Relaxed structures from a DFT study of interstitial Li at the As core of the 90° Shockley partial in BAs (F-43m)

They can include metastable forms and reference structures, such as a clean host or a free molecule. Learned potentials proposed many of the starting structures, and made any amorphous part.

The defect in the dipole's cell (As288B288Li, charge +1), relaxed in r2SCAN:
577
Lattice="16.5858 -16.6472 0.0114 18.557 16.6472 -0.0169 0 0 13.5337" pbc="T T T"
As 17.331 -14.205 0.022
B 19.243 -13.496 0.022
As 13.29 -11.44 0.016
As 19.155 -11.426 0.016
B 15.242 -10.738 0.017
B 21.072 -10.706 0.01
As 9.285 -8.674 0.016
As 15.205 -8.656 0.013
As 21.042 -8.654 0.008
B 17.163 -7.969 0.012
As 17.178 -5.893 0.012
As 22.989 -5.923 0.002
B 24.936 -5.272 0.017
B 7.258 -5.169 0.009
B 13.265 -5.175 0.008
B 19.142 -5.21 0.009
As 24.974 -3.225 0.024
As 7.19 -3.077 0.002
As 13.34 -3.089 0.008
As 19.216 -3.137 0.008
B 21.191 -2.472 0.001
B 3.215 -2.429 0.023
B 15.354 -2.416 0.008
As 15.566 -0.341 0.022
B 0.988 0.355 0.032
B 17.551 0.354 -0.001
As 17.77 2.428 0.002
As 30.004 2.378 0.015
As 6.491 2.486 0.005
As 12.059 2.552 0.023
B 25.85 3.026 0.036
B 31.944 3.13 0.01
B 13.995 3.178 0.008
As 25.855 5.144 0.015
As 14.072 5.228 0.008
As 19.878 5.211 -0.001
B 16.015 5.905 0.005
B 21.866 5.883 0.002
B 27.847 5.851 0.004
As 10.252 7.973 -0.007
As 16.05 7.965 0.006
As 21.903 7.969 0.004
B 12.19 8.635 0.015
B 17.99 8.663 0.002
B 23.875 8.657 0.009
As 12.184 10.674 0.031
As 17.975 10.733 0.001
As 23.859 10.754 0.003
B 14.105 11.372 -0.004
B 19.913 11.434 0.001
As 19.838 13.51 0.001
B 15.944 14.179 -0.007
B 26.912 -2.587 0.108
As 2.99 -0.339 0.064
B 6.742 0.392 0.077
B 11.603 0.569 0.296
As 27.234 -0.593 0.405
B 9.95 0.563 0.991
As 29.505 -0.558 1.545
As 9.325 2.539 1.525
B 10.283 -5.123 1.649
As 10.304 -3.006 1.589
Li 22.47 1.034 1.623
B 7.364 5.964 1.642
As 14.412 -14.213 1.71
B 16.338 -13.5 1.713
As 16.24 -11.429 1.708
As 22.041 -11.4 1.692
B 12.262 -10.78 1.707
B 18.176 -10.732 1.706
As 12.239 -8.669 1.699
As 18.139 -8.662 1.703
As 23.933 -8.654 1.678
B 8.294 -7.959 1.709
B 14.215 -7.969 1.706
B 20.081 -7.967 1.701
B 25.876 -8.009 1.696
As 25.877 -5.982 1.705
As 14.23 -5.875 1.706
As 20.095 -5.904 1.7
As 8.292 -5.835 1.696
B 16.213 -5.197 1.705
B 22.047 -5.228 1.696
As 22.114 -3.163 1.698
As 4.244 -3.102 1.717
As 16.289 -3.117 1.708
B 29.707 -2.584 1.697
B 24.074 -2.528 1.714
B 6.2 -2.365 1.729
B 12.387 -2.354 1.682
B 18.281 -2.434 1.701
As 24.309 -0.464 1.681
As 18.453 -0.359 1.693
B 20.435 0.339 1.671
B 33.234 0.348 1.684
B 14.691 0.366 1.726
As 14.891 2.441 1.703
As 3.641 2.453 1.707
As 20.651 2.475 1.692
B 28.885 2.988 1.704
B 16.852 3.13 1.701
B 22.782 3.133 1.694
B 5.518 3.192 1.687
B 11.175 3.305 1.684
As 28.834 5.124 1.695
As 16.957 5.202 1.698
As 22.858 5.199 1.696
As 11.202 5.307 1.692
B 24.867 5.843 1.717
B 13.139 5.935 1.698
B 18.918 5.898 1.697
As 13.158 7.97 1.705
As 18.961 7.973 1.696
As 24.88 7.963 1.702
B 15.088 8.657 1.698
B 20.921 8.665 1.696
As 15.073 10.711 1.697
As 20.909 10.749 1.694
B 16.993 11.419 1.693
B 22.863 11.458 1.695
As 16.921 13.486 1.686
B 18.831 14.2 1.69
As 18.62 16.291 1.697
B 27.806 -5.324 1.755
As 27.805 -3.297 1.798
As 12.726 -0.284 1.768
B 3.964 0.375 1.768
As 26.754 2.316 1.777
As 6.033 -0.267 1.867
B 26.234 0.281 1.943
As 9.845 -0.238 3.027
B 8.349 3.275 3.248
B 9.405 -2.299 3.29
As 32.284 -0.384 3.343
B 30.241 0.312 3.318
As 8.33 5.297 3.313
As 17.335 -14.204 3.404
B 19.244 -13.492 3.406
As 13.286 -11.447 3.397
As 19.154 -11.427 3.398
B 15.24 -10.743 3.397
B 21.073 -10.723 3.391
As 9.282 -8.678 3.398
As 15.205 -8.662 3.395
As 21.039 -8.668 3.39
B 11.253 -7.951 3.386
B 17.164 -7.972 3.394
B 22.971 -7.986 3.377
As 17.18 -5.896 3.394
As 22.974 -5.948 3.387
As 11.258 -5.833 3.369
B 24.918 -5.328 3.393
B 13.254 -5.16 3.398
B 19.142 -5.209 3.391
B 7.31 -5.109 3.398
As 24.937 -3.313 3.404
As 30.645 -3.211 3.409
As 13.308 -3.064 3.407
As 19.217 -3.138 3.39
As 7.297 -2.972 3.392
B 21.184 -2.463 3.385
B 3.198 -2.433 3.401
B 15.339 -2.409 3.405
As 21.335 -0.391 3.394
As 2.972 -0.341 3.415
As 15.546 -0.335 3.441
B 23.336 0.273 3.374
B 0.996 0.357 3.391
B 11.788 0.395 3.442
B 17.555 0.355 3.415
As 17.775 2.429 3.399
As 23.735 2.38 3.434
As 29.973 2.385 3.378
As 12.022 2.481 3.372
As 6.469 2.555 3.393
B 13.97 3.143 3.392
B 19.757 3.138 3.413
B 31.932 3.119 3.378
As 25.849 5.136 3.435
As 14.059 5.208 3.389
As 19.883 5.213 3.393
B 27.846 5.843 3.396
B 16.007 5.893 3.39
B 21.873 5.886 3.393
B 10.249 5.966 3.377
As 10.252 7.989 3.388
As 16.045 7.956 3.388
As 21.912 7.979 3.387
B 12.194 8.636 3.401
B 17.986 8.658 3.388
B 23.89 8.676 3.391
As 12.191 10.667 3.422
As 17.971 10.729 3.385
As 23.887 10.788 3.384
B 14.103 11.382 3.396
B 19.907 11.428 3.384
As 19.83 13.503 3.38
B 15.941 14.18 3.377
B 26.833 -2.601 3.508
B 25.836 3.017 3.478
B 6.924 0.56 3.693
As 26.539 -0.598 3.815
B 8.568 0.555 4.402
As 9.187 2.52 4.926
As 10.291 -3.006 5.04
As 24.249 -0.576 4.953
B 33.223 0.347 5.048
B 7.371 5.952 5.03
As 14.397 -14.217 5.09
B 16.33 -13.507 5.094
As 16.235 -11.433 5.092
As 22.038 -11.391 5.091
B 12.285 -10.748 5.088
B 18.172 -10.737 5.09
As 12.254 -8.653 5.079
As 18.134 -8.667 5.087
As 23.937 -8.656 5.065
B 8.29 -7.965 5.091
B 14.224 -7.96 5.085
B 20.075 -7.975 5.082
B 25.874 -7.992 5.089
As 25.876 -5.964 5.099
As 14.238 -5.873 5.083
As 20.086 -5.915 5.083
As 8.291 -5.843 5.086
B 27.81 -5.31 5.125
B 16.22 -5.195 5.085
B 22.032 -5.247 5.077
B 10.276 -5.125 5.066
As 22.082 -3.198 5.081
As 4.224 -3.121 5.085
As 16.303 -3.119 5.087
B 24.025 -2.587 5.076
B 29.665 -2.507 5.088
B 6.158 -2.369 5.082
B 18.291 -2.428 5.084
B 12.337 -2.348 5.12
As 18.486 -0.353 5.094
As 29.488 -0.413 5.058
B 3.845 0.371 5.12
B 14.573 0.372 5.147
B 20.466 0.353 5.082
As 14.875 2.44 5.093
As 20.724 2.422 5.086
As 3.638 2.459 5.088
B 16.845 3.126 5.089
B 22.742 3.102 5.092
B 28.96 3.09 5.097
B 5.522 3.212 5.09
B 11.125 3.175 5.059
As 11.174 5.234 5.063
As 16.956 5.2 5.083
As 22.847 5.187 5.086
As 28.883 5.177 5.084
B 13.118 5.9 5.082
B 18.919 5.896 5.085
B 24.847 5.86 5.102
As 13.146 7.949 5.088
As 18.96 7.97 5.08
As 24.873 7.968 5.087
B 15.083 8.638 5.08
B 20.92 8.659 5.08
As 15.074 10.693 5.079
As 20.905 10.741 5.075
B 16.992 11.417 5.076
B 22.856 11.445 5.075
As 16.925 13.49 5.071
B 18.838 14.2 5.072
As 18.633 16.292 5.06
As 27.803 -3.279 5.162
As 5.798 -0.287 5.172
As 12.494 -0.26 5.242
As 26.994 2.349 5.169
B 27.54 0.307 5.331
As 8.675 -0.268 6.405
B 9.136 -2.329 6.664
As 21.427 -0.381 6.734
As 32.36 -0.376 6.75
B 23.476 0.307 6.707
B 30.418 0.307 6.719
As 23.753 2.374 6.749
B 8.345 3.254 6.66
As 8.322 5.281 6.716
As 17.331 -14.205 6.789
B 19.243 -13.496 6.789
As 13.29 -11.44 6.783
As 19.155 -11.425 6.783
B 15.242 -10.737 6.784
B 21.072 -10.706 6.777
As 9.283 -8.676 6.784
As 15.205 -8.656 6.78
As 21.042 -8.653 6.775
B 11.258 -7.962 6.768
B 17.164 -7.967 6.779
B 22.978 -7.968 6.76
As 11.272 -5.855 6.75
As 17.18 -5.891 6.779
As 22.988 -5.921 6.771
B 24.934 -5.266 6.787
B 7.257 -5.169 6.777
B 13.265 -5.175 6.775
B 19.144 -5.205 6.776
As 24.969 -3.216 6.8
As 30.646 -3.226 6.763
As 7.19 -3.078 6.769
As 13.341 -3.089 6.776
As 19.223 -3.131 6.777
B 21.195 -2.451 6.768
B 3.215 -2.429 6.79
B 15.355 -2.416 6.776
As 2.99 -0.339 6.831
As 15.569 -0.341 6.79
B 0.988 0.355 6.799
B 6.742 0.392 6.844
B 17.554 0.353 6.773
As 17.786 2.425 6.777
As 30.002 2.378 6.784
As 6.491 2.486 6.772
As 12.059 2.552 6.791
B 25.825 3.017 6.803
B 19.775 3.122 6.776
B 31.943 3.13 6.777
B 13.994 3.178 6.778
As 25.85 5.136 6.784
As 14.072 5.228 6.776
As 19.885 5.198 6.774
B 27.842 5.848 6.772
B 10.248 5.944 6.752
B 16.014 5.906 6.774
B 21.868 5.878 6.777
As 10.251 7.973 6.761
As 16.05 7.965 6.774
As 21.904 7.965 6.773
B 12.19 8.635 6.782
B 17.99 8.664 6.771
B 23.874 8.656 6.778
As 12.184 10.673 6.799
As 17.975 10.734 6.769
As 23.859 10.753 6.77
B 14.105 11.373 6.763
B 19.913 11.434 6.768
As 19.838 13.51 6.768
B 15.944 14.18 6.76
B 26.909 -2.585 6.875
B 11.602 0.569 7.064
As 27.218 -0.59 7.178
B 9.95 0.563 7.758
As 29.496 -0.556 8.313
As 9.325 2.538 8.292
As 23.933 -8.653 8.445
B 10.282 -5.124 8.415
As 10.304 -3.006 8.356
B 12.387 -2.354 8.449
As 24.24 -0.411 8.45
B 20.477 0.344 8.433
B 7.363 5.964 8.409
As 14.412 -14.213 8.477
B 16.338 -13.5 8.48
As 16.24 -11.428 8.475
As 22.041 -11.399 8.459
B 12.26 -10.781 8.474
B 18.176 -10.732 8.473
As 12.239 -8.67 8.466
As 18.139 -8.661 8.47
B 8.292 -7.962 8.476
B 14.214 -7.969 8.473
B 20.081 -7.965 8.467
B 25.875 -8.008 8.462
As 25.876 -5.98 8.472
As 14.23 -5.875 8.473
As 20.096 -5.901 8.467
As 8.291 -5.837 8.463
B 27.805 -5.323 8.522
B 16.214 -5.195 8.472
B 22.045 -5.222 8.463
As 22.112 -3.156 8.464
As 4.244 -3.102 8.484
As 16.293 -3.115 8.475
B 29.704 -2.582 8.464
B 24.064 -2.495 8.481
B 6.2 -2.365 8.496
B 18.283 -2.428 8.467
As 18.477 -0.355 8.458
As 12.726 -0.284 8.534
B 33.234 0.348 8.451
B 3.965 0.375 8.535
B 14.692 0.365 8.492
As 26.741 2.315 8.542
As 14.894 2.441 8.47
As 20.739 2.413 8.457
As 3.641 2.454 8.473
B 28.877 2.986 8.471
B 16.857 3.128 8.468
B 22.775 3.079 8.458
B 5.518 3.193 8.454
B 11.174 3.305 8.451
As 28.831 5.122 8.462
As 16.96 5.2 8.465
As 22.857 5.17 8.463
As 11.202 5.307 8.459
B 24.859 5.836 8.483
B 13.138 5.935 8.465
B 18.922 5.894 8.464
As 13.158 7.971 8.472
As 18.963 7.97 8.463
As 24.878 7.957 8.469
B 15.087 8.657 8.465
B 20.922 8.665 8.462
As 15.073 10.712 8.464
As 20.909 10.748 8.461
B 16.993 11.421 8.46
B 22.863 11.457 8.462
As 16.921 13.487 8.453
B 18.831 14.2 8.457
As 18.62 16.291 8.464
As 27.803 -3.296 8.564
As 6.033 -0.267 8.634
B 26.196 0.285 8.702
As 9.844 -0.238 9.794
B 8.348 3.275 10.014
B 22.97 -7.985 10.143
As 11.258 -5.833 10.135
B 9.405 -2.299 10.056
As 21.348 -0.372 10.132
As 32.283 -0.383 10.109
B 23.3 0.306 10.108
B 30.241 0.312 10.083
As 29.971 2.386 10.142
As 12.021 2.48 10.138
B 19.783 3.12 10.15
B 31.931 3.119 10.144
As 8.33 5.297 10.079
B 10.249 5.966 10.143
As 19.83 13.503 10.147
B 15.941 14.181 10.143
As 17.335 -14.204 10.171
B 19.244 -13.492 10.173
As 13.285 -11.447 10.163
As 19.154 -11.427 10.165
B 15.24 -10.743 10.164
B 21.073 -10.723 10.158
As 9.281 -8.68 10.165
As 15.205 -8.661 10.162
As 21.039 -8.668 10.156
B 11.252 -7.952 10.153
B 17.164 -7.971 10.161
As 17.181 -5.895 10.16
As 22.974 -5.947 10.152
B 24.916 -5.322 10.158
B 13.254 -5.16 10.165
B 19.143 -5.206 10.158
B 7.309 -5.109 10.164
As 24.932 -3.304 10.162
As 30.644 -3.21 10.175
As 13.308 -3.064 10.173
As 19.221 -3.134 10.155
As 7.297 -2.972 10.159
B 3.198 -2.433 10.167
B 15.339 -2.408 10.17
B 21.184 -2.448 10.151
As 2.972 -0.341 10.182
As 15.549 -0.335 10.206
B 0.997 0.357 10.158
B 11.787 0.395 10.208
B 17.558 0.354 10.173
As 17.791 2.426 10.158
As 23.715 2.364 10.175
As 6.468 2.555 10.16
B 25.816 3.011 10.243
B 13.969 3.143 10.156
As 25.845 5.131 10.2
As 14.059 5.208 10.155
As 19.89 5.199 10.152
B 27.842 5.841 10.162
B 16.007 5.893 10.154
B 21.875 5.882 10.151
As 10.252 7.989 10.154
As 16.045 7.956 10.154
As 21.913 7.975 10.151
B 12.194 8.636 10.168
B 17.985 8.658 10.152
B 23.89 8.675 10.156
As 12.19 10.667 10.188
As 17.971 10.729 10.15
As 23.887 10.787 10.15
B 14.102 11.383 10.163
B 19.907 11.429 10.15
B 26.829 -2.597 10.273
B 6.924 0.56 10.46
As 26.529 -0.594 10.571
B 8.568 0.555 11.168
As 24.233 -0.578 11.677
As 9.187 2.52 11.693
As 12.254 -8.653 11.845
As 23.937 -8.656 11.831
B 20.075 -7.976 11.849
As 14.238 -5.874 11.85
As 20.086 -5.916 11.849
B 22.031 -5.249 11.843
B 10.276 -5.125 11.833
As 22.082 -3.201 11.84
As 10.291 -3.006 11.807
B 24.023 -2.587 11.841
B 6.158 -2.369 11.849
B 18.29 -2.429 11.848
As 29.487 -0.412 11.821
B 33.224 0.347 11.813
B 20.462 0.352 11.824
As 20.724 2.421 11.847
B 16.845 3.125 11.843
B 22.742 3.103 11.839
B 11.125 3.175 11.825
As 11.174 5.234 11.83
As 16.956 5.2 11.846
As 22.847 5.188 11.848
As 28.883 5.178 11.849
B 13.118 5.9 11.847
B 18.919 5.896 11.839
B 7.371 5.952 11.796
As 18.96 7.97 11.842
B 15.083 8.638 11.846
B 20.92 8.659 11.843
As 15.074 10.693 11.845
As 20.905 10.741 11.841
B 16.992 11.417 11.842
B 22.856 11.444 11.841
As 16.925 13.49 11.837
B 18.838 14.2 11.839
As 18.633 16.292 11.827
As 14.397 -14.217 11.856
B 16.33 -13.507 11.861
As 16.235 -11.433 11.858
As 22.038 -11.391 11.857
B 12.285 -10.747 11.855
B 18.172 -10.737 11.857
As 18.134 -8.667 11.854
B 8.29 -7.965 11.857
B 14.224 -7.96 11.852
B 25.874 -7.992 11.853
As 25.876 -5.964 11.861
As 8.291 -5.843 11.852
B 27.81 -5.309 11.89
B 16.22 -5.196 11.851
As 27.802 -3.278 11.925
As 4.224 -3.121 11.851
As 16.302 -3.119 11.852
B 29.664 -2.507 11.854
B 12.338 -2.348 11.886
As 18.483 -0.354 11.855
As 5.798 -0.287 11.939
B 3.845 0.371 11.887
B 14.573 0.372 11.91
As 26.996 2.35 11.927
As 14.875 2.44 11.855
As 3.638 2.459 11.855
B 28.961 3.09 11.862
B 5.522 3.212 11.857
B 24.847 5.86 11.866
As 13.146 7.949 11.855
As 24.873 7.968 11.852
As 12.494 -0.26 12.007
B 27.536 0.308 12.09
As 8.675 -0.268 13.172
B 9.136 -2.329 13.431
B 23.529 0.28 13.439
B 8.346 3.255 13.427
B 11.259 -7.961 13.535
B 22.978 -7.969 13.526
As 11.272 -5.854 13.517
As 30.646 -3.226 13.529
As 21.402 -0.409 13.465
As 32.362 -0.376 13.515
B 30.42 0.306 13.482
As 23.78 2.396 13.484
B 19.749 3.14 13.514
As 8.322 5.281 13.483
B 10.248 5.944 13.518
